[rev-vdW-DF2] reaction AlH(Me-amd)* → Al(Me-amd)* + H* on Co(0001), Me-amd: N,N'-dimethylacetamidinate (remark: this method missed its lab check): activation energy from the adsorbed reactant = 0.75 eV
[scalar-relativistic r2SCAN] an isolated pair of neutral Ne and Se atoms, lowest electronic state found, classical scattering by the repulsive part of the potential, Se striking Ne at rest, by laboratory energy (remark: not checked against measurements): nuclear stopping cross section at 491 eV = 438 eV Å², nuclear stopping cross section at 1474 eV = 798 eV Å², nuclear stopping cross section at 4913 eV = 1290 eV Å², nuclear stopping cross section at 14740 eV = 1740 eV Å²
[HSE06 ΔSCF on r2SCAN geometries] wurtzite GaN, Al–O defect pair (AlGa–ON), charge +1, atom: O with 1 Al at 1.90 Å and 3 Ga at 2.06 to 2.08 Å, part of the defect (remark: such values missed their lab check): ΔE_B(O 1s) relative to O_N (q = +1) = 0.12 eV
[PBE0-D3(BJ)] gaseous Ta(NEt)Me3: d(Ta-N), centre to ligand = 1.752 Å, d(Ta-C), centre to ligand = 2.152 Å, partial charge on the central Ta from IAO population analysis = 1.44 e, Bader charge of the central Ta atom = 2.37 e
[RPBE//r2SCAN+rVV10] amorphous InGaZnO4 surface with an OH density of 6.9 nm⁻², reaction O-Mg(C5H5)* + H2O → O-Mg(OH)* + CpH (co-reactant's ligand exchange; following O-H* + MgCp2 → O-Mg(C5H5)* + CpH; the grafted Mg is bonded to one O and one OH of the surface), slab model with a 1.16 nm² lateral cell (remark: not checked against measurements; one patch of a glass that a learned potential made): adsorption energy of the reactant before it reacts (negative values mean binding) = -0.05 eV, reaction energy ΔE, separated reactants → separated products = -0.02 eV, E_rxn at the most stable site found (separated products vs. separated reactants) = -0.80 eV, energy change from separated reactants to products still adsorbed on the surface = -0.18 eV, E_des (product) = 0.16 eV
[optB88-vdW//r2SCAN+rVV10] amorphous SiO2 with 4.1 OH per nm², bis(ethylcyclopentadienyl)ruthenium adsorbed on a full inhibitor layer of 2,2,6,6-tetramethyl-3,5-heptanedione (enol) (bound by Hthd + OH* → C11H19O2* + H2O; 1.4 per nm²), less one molecule per cell,, 1.45 nm² cell (remark: not checked against measurements; one patch of a glass that a learned potential made; the slab has a lower form): molecular adsorption energy, E(surface + molecule) − E(surface) − E(molecule) = -1.37 eV
[HISS] O vacancy with added H near the amorphous SiO2/amorphous InGaZnO4 interface (model 2), distance from interface 1 into the amorphous InGaZnO4: 1.2 Å (remark: one site in one model; shallow levels aren't counted; the passivant doesn't stay bonded at the defect; the defect moves or rebonds away from this site; its depth differs with its charge): most stable charge state over the full E_F range of the a-InGaZnO4 bandgap = 3 e
[B2GP-PLYP-D3(BJ)//ωB97X-D3(BJ)] MgI⁺ + I + 2e⁻ channel in electron ionization of gaseous MgI2 (remark: not checked against measurements): thermochemical threshold E_th(0 K) = 10.77 eV
[PBE0-D3(BJ)//ωB97X-D3(BJ)] gas-phase dissociative electron attachment e⁻ + AlEt2 → AlEt + C2H5⁻ (remark: not checked against measurements): thermochemical threshold E_th(0 K) = 2.13 eV
[r2SCAN ΔSCF on r2SCAN+rVV10 geometries] hydroxylated α-Al2O3(0001) termination with 15.3 μ-OH/nm², C atom (in C2H6In; bonded to 3 H and In; one of 2 alike) of the adsorbed product of the step O-H* + InMe3 → O-InMe2* + CH4, coverage = 0.73/nm2 (remark: its lab check passed, but had no case like this; the product may have lower forms): binding energy E_b of the carbon 1s level with respect to the vacuum level of the surface without adsorbates (calibrated to one measured line) = 288.18 eV
[DLPNO-CCSD(T)/CBS//B3LYP-D4 plus ωB97M-V/SMD solvation] aqueous cleavage of the Si-Cl bond of Si(OSiH3)(OH)2-Cl (a cluster model of SiO2 with leftover Cl) by F⁻, plus 3 explicit H2O, etchant conc. 1 M, proceeding associatively (remark: this method missed its lab check): G(reactant complex) − G(separated reactants) at 25 °C = 12.2 kJ mol⁻¹, free energy of the Si–F bond-forming transition state TS1 relative to the isolated reactants at 25 °C = 31.1 kJ mol⁻¹, ΔG_IM relative to the sum of the isolated reactants (adduct intermediate, T = 25 °C) = -7.3 kJ mol⁻¹, Gibbs free energy of TS2 (Si–Cl bond cleavage) relative to the separated reactants at 25 °C = -6.1 kJ mol⁻¹, Gibbs energy ΔG of the post-reactive complex relative to the reactants at infinite separation (25 °C) = -67.0 kJ mol⁻¹
[PBE0-D3(BJ)] gaseous GeMe3(nBu): dipole moment = 0.11 D, HOMO energy, E_HOMO = -7.52 eV, theoretical frontier orbital energy gap = 7.26 eV, ZPVE = 609.0 kJ mol⁻¹, standard absolute molar entropy, 298 K = 479 J/(mol K), harmonic frequency of the mode with the highest IR intensity = 837 1/cm
[r2SCAN with HSE06 band edges] rutile MgF2 (P42/mnm), interstitial Al, in the growth that favours it most, with chemical potentials relative to the elements of 0 eV for Al (remark: a lower state may be missing; an unsure finite-size correction; not checked against measurements): charge-state +3 formation energy (E_F at the VB maximum) = -14.33 eV, charge-state +2 formation energy (E_F at the VB maximum) = -7.67 eV, formation energy for E_F in the middle of the band gap = -0.13 eV
[RPBE-D3//r2SCAN+rVV10] H2O2 on Si0.5Ge0.5(100)-(2×1):Cl, one Cl on every dimer atom, molecular adsorption, coverage 0.82 nm⁻² (remark: not checked against measurements; one random arrangement of the alloy; at best metastable, as a reacted form is lower in r2SCAN+rVV10): E_ad (negative values indicate attraction to the surface) = -0.06 eV
[rev-vdW-DF2//r2SCAN+rVV10] bare copper(111), hexanethiol adsorbed, 0.88 nm² of surface per supercell (remark: this method missed its lab check on desorption; crowded by its periodic images): molecular adsorption energy, E(surface + molecule) − E(surface) − E(molecule) = -1.09 eV
[DFT-r2SCAN] Ga_i in a-C:H with 36 at.% H, charge +1, Fermi level at the gap centre, ⟨lowest-energy site⟩ averaged over the simulation cells (remark: not checked against measurements; the glass is a bond-switching model; the glass settled further in some cells): insertion energy relative to bulk Ga = 2.73 eV, E_sol vs. isolated Ga atom = -0.11 eV